Calculated properties

r2SCAN+rVV10 run on Ta(110) with 3.3×10¹⁴ F/cm² on its terrace, etch step *TaF + *F → TaF2(g) (the Ta is an adatom, and takes F from the terrace), 1.23 nm² cell finished: Bader charge of the reacting F atom at the transition state = -0.81 e